| Compound | System | Method | Remark | Result |
|---|---|---|---|---|
| Xe + Pt system (two neutral atoms in free space) | lowest state found, referenced to the free atoms | scalar-relativistic Hartree-Fock | not checked against measurements; lacks spin-orbit coupling, which matters here | interaction energy at a separation of 1.2 Å 144.9 eV; interaction energy at a separation of 1.3 Å 93.68 eV; interaction energy at a separation of 1.4 Å 60.96 eV; interaction energy at a separation of 1.5 Å 39.82 eV; interaction energy at a separation of 1.6 Å 26.02 eV; interaction energy at a separation of 1.8 Å 10.98 eV |
| an isolated pair of neutral Kr and In atoms | lowest electronic state found, relative to the separate atoms | scalar-relativistic PBE0 | not checked against measurements | interaction energy at a separation of 0.3 Å 10499.5 eV; interaction energy at a separation of 0.35 Å 7142.1 eV; interaction energy at a separation of 0.4 Å 5049.4 eV; interaction energy at a separation of 0.45 Å 3556.3 eV; interaction energy at a separation of 0.5 Å 2575.0 eV; interaction energy at a separation of 0.6 Å 1465.2 eV |